compound; case; theory; remark; energy barrier for permeation from the gas phase to the highest saddle point on the most favourable path through the glass [eV]; migration barrier from the lowest-energy site to the highest saddle point on the most favorable path through the glass [eV]
densified form of amorphous SiO2; one Kr atom, passing through a ring of 8 Si and 8 O at one periodic cell's bottleneck, centred 1.84 Å from the nearest atom of the undisturbed structure, closest contact 2.57 Å between Kr of the gas and O of the glass; r2SCAN on r2SCAN+rVV10 geometries; "not checked against measurements; the glass is a bond-switching model"; 2.47; 2.38